* Ge4Se3S in Pm: r2SCAN+D4 shear modulus 20 GPa, Young's modulus 48 GPa
* Hf2N2Po in I4/mmm: DFT (r2SCAN) shear modulus 43 GPa, Young's modulus 113 GPa
* Y5Ag2Bi in I4/mcm: DFT (r2SCAN) shear modulus 22 GPa, Young's modulus 59 GPa
* Pd2Fe in P6_3/mmc: DFT (r2SCAN) shear modulus 68 GPa, Young's modulus 180 GPa
* Nb2Te in P4/nmm: r2SCAN+D4 shear modulus 33 GPa, Young's modulus 84 GPa
* Nb3C2 in Fddd: DFT (r2SCAN) shear modulus 120 GPa, Young's modulus 307 GPa
* Ga4Au3Ba in P4/mmm: DFT (r2SCAN) shear modulus 22 GPa, Young's modulus 61 GPa
* PdSrSe in Cmcm: DFT (r2SCAN) shear modulus 19 GPa, Young's modulus 49 GPa
* Cu4Fe7Si3 in Cmmm: DFT (r2SCAN) shear modulus 69 GPa, Young's modulus 185 GPa
* GaCo2Fe2Te in P-6: DFT (r2SCAN) shear modulus 38 GPa, Young's modulus 94 GPa
* DyCsSeS in P6_3mc: r2SCAN+rVV10 shear modulus 27 GPa, Young's modulus 67 GPa
* Zr12Li23N23 in R3: DFT (r2SCAN) shear modulus 110 GPa, Young's modulus 259 GPa
* copper aluminum diselenide (CuAlSe2) in Pmc2_1: r2SCAN+rVV10 shear modulus 30 GPa, Young's modulus 80 GPa
* Au3Os4Hf6 in I4/mmm: DFT (r2SCAN) shear modulus 79 GPa, Young's modulus 210 GPa
* BiSb2O6 in C2/c: DFT (r2SCAN) shear modulus 67 GPa, Young's modulus 165 GPa
* Ba2Tl2O3 in R-3m: r2SCAN+rVV10 shear modulus 19 GPa, Young's modulus 49 GPa
* Se6S in C2: DFT (r2SCAN) shear modulus 7 GPa, Young's modulus 18 GPa
* BeHgTe2 in P-42c: r2SCAN+rVV10 shear modulus 23 GPa, Young's modulus 60 GPa
* vanadium dioxyfluoride (VO2F) in P3_121: r2SCAN+U shear modulus 67 GPa, Young's modulus 137 GPa
* Ti3CN2 in Immm: DFT (r2SCAN) shear modulus 208 GPa, Young's modulus 502 GPa
* Fe14Ca4O25 in R32: r2SCAN+U shear modulus 66 GPa, Young's modulus 175 GPa
* PdK8I6 in Fm-3m: r2SCAN+rVV10 shear modulus 6 GPa, Young's modulus 15 GPa
* platinum (Pt): DFT (r2SCAN) shear modulus 50 GPa, Young's modulus 142 GPa; vs lab value: shear modulus = 64.1 GPa, Young's modulus = 168 GPa (isotropic)
* vanadium(V) oxide (V2O5) in P321: r2SCAN+D4 shear modulus 14 GPa, Young's modulus 24 GPa
* W2MnNaO8 in P-1: DFT (r2SCAN) shear modulus 23 GPa, Young's modulus 58 GPa
* GaCu2S3 in Imm2: DFT (r2SCAN) shear modulus 32 GPa, Young's modulus 85 GPa
* CoMn3V4 in Im-3m: DFT (r2SCAN) shear modulus 106 GPa, Young's modulus 194 GPa
* Cr2AgSe4 in R-3m: DFT (r2SCAN) shear modulus 13 GPa, Young's modulus 35 GPa
* Ag2Te3O8 in P2_1/c: DFT (r2SCAN) shear modulus 29 GPa, Young's modulus 72 GPa
* SnAl2MgN4 in Pc: r2SCAN+rVV10 shear modulus 95 GPa, Young's modulus 242 GPa
* AgCuRu2ZrSc2 in I4mm: DFT (r2SCAN) shear modulus 68 GPa, Young's modulus 175 GPa
* Ag6BiO8(CO3) in Cc: r2SCAN+rVV10 shear modulus 30 GPa, Young's modulus 84 GPa